LaAgO3 [Pm-3m] by LAK (remark: doubtful: it includes the strain energy of another functional's geometry) → formation energy -1.76 eV/atom